formula, case, method, remark, molecular adsorption energy (negative if bound) [eV]
amorphous SiO2 surface with an OH density of 4.1 nm⁻², "bis(ethylcyclopentadienyl)ruthenium adsorbed on a full inhibitor layer of butanoic acid (bound by nPrCOOH + OH* → C4H7O2* + H2O; 3.4 per nm²), cell footprint 1.45 nm²", ωB97M-V//r²SCAN+rVV10, not checked against measurements; one patch of a glass that a learned potential made; the slab has a lower form, -0.99
W(110) (clean surface), "Mo(CO)6 adsorbed on a full inhibitor layer of thiophene (bound by thiophene → C4H4S*; 2.7 per nm²), cell footprint 1.48 nm²", optB88-vdW//r²SCAN+rVV10, not checked against measurements, -0.70
bare Ru(0001), "tetrakis(dimethylamido)hafnium adsorbed on a full inhibitor layer of trimethoxy(propyl)silane (bound by Si(nPr)(OMe)3 → SiC6H15O3* + ½ H2; 1.9 per nm²), less one molecule per cell,, 1.57 nm² cell", r²SCAN+rVV10, not checked against measurements, -2.05
amorphous Si3N4 with 4.3 NH2 and 4.3 NH per nm², "tetrakis(dimethylamido)hafnium adsorbed on a full inhibitor layer of 1,2,4-triazole (bound by triazole + NH2* → C2H2N3* + NH3; 3.4 per nm²), less one molecule per cell,, 1.16 nm² cell", optB88-vdW//r²SCAN+rVV10, not checked against measurements; one patch of a glass that a learned potential made; the slab has a lower form, -1.45